{"compound": "orthorhombic ZnCd2MgTe4", "space_group": "Pmm2, no. 25", "method": "DFT (PBEsol)", "remark": "doubtful", "relative permittivity εr (electronic contribution, averaged over directions)": 8.006, "zero-frequency electronic refractive index (directional average)": 2.829}
{"compound": "tetragonal ordered Ga0.5Al0.5As", "space_group": "P-4m2, no. 115", "system": "sheared by +5.4% between the [100] and [001] axes", "method": "DFT (PBEsol)", "remark": "doubtful", "relative permittivity εr (electronic contribution, averaged over directions)": 11.56, "zero-frequency electronic refractive index (directional average)": 3.400}
{"compound": "trigonal RhLiCs2F6", "space_group": "P-3m1, no. 164", "method": "EV93", "relative permittivity εr (electronic contribution, averaged over directions)": 2.435, "zero-frequency electronic refractive index (directional average)": 1.560, "ne − no": 0.023}
{"compound": "monoclinic NbTaK2O6", "space_group": "Cm, no. 8", "lab value": "KTa0.5Nb0.5O3 (alloy): refractive index 2.275 (film, at 488 nm)", "method": "r2SCAN+D3(BJ)-ATM", "relative permittivity εr (electronic contribution, averaged over directions)": 4.887, "zero-frequency electronic refractive index (directional average)": 2.211}
{"compound": "cubic RhScLiSb", "space_group": "F-43m, no. 216", "method": "HLE16", "remark": "doubtful", "relative permittivity εr (electronic contribution, averaged over directions)": 20.70, "zero-frequency electronic refractive index (directional average)": 4.550}
{"compound": "tetragonal In3Hg2Li3Se8", "space_group": "P-4, no. 81", "method": "DFT (PBEsol)", "remark": "doubtful", "relative permittivity εr (electronic contribution, averaged over directions)": 7.414, "zero-frequency electronic refractive index (directional average)": 2.723}
{"compound": "rhombohedral CdCs4As2", "space_group": "R-3m, no. 166", "method": "DFT (PBEsol)", "remark": "doubtful", "relative permittivity εr (electronic contribution, averaged over directions)": 5.589, "zero-frequency electronic refractive index (directional average)": 2.364}
{"compound": "rhombohedral ordered GaP0.75As0.25", "space_group": "R3m, no. 160", "method": "DFT (PBEsol)", "remark": "doubtful", "relative permittivity εr (electronic contribution, averaged over directions)": 11.24, "zero-frequency electronic refractive index (directional average)": 3.353}